First-principles data

O_P–V_Ga in zincblende gallium(III) phosphide (charge -2, atom: P with 3 Ga at 2.31 to 2.32 Å, 2.1 Å from the defect) was studied in HSE06 ΔSCF on r2SCAN geometries (remark: such values missed their lab check, which had only other elements; one k-point can split like atoms by about 0.3 eV), where its P 2p core-level binding energy shift from the defect-free crystal equals -1.44 eV.